First-principles data

An O atom (bonded to 2 In, 1 Ga and 1 Zn; 3.73 Å from the defect) at an O vacancy (charge 0; the missing O was bonded to 1 In, 1 Ga and 1 Zn; nearest metals In at 1.7 Å, Zn at 2.0 Å, Ga at 2.1 Å, Zn at 2.8 Å and Ga at 3.1 Å) in melt-quenched amorphous InGaZnO₄ (quench rate 3 K/ps) was studied in r2SCAN meta-GGA (remark: not checked against measurements; a learned potential made the glass; it may ionize in a larger cell; with the core hole its sign may differ), where its initial-state O 1s core-level binding energy shift relative to the O average in the defect-free film equals 0.35 eV and its ΔEB(O 1s, initial state) with respect to the same site in the defect-free cell equals -0.03 eV.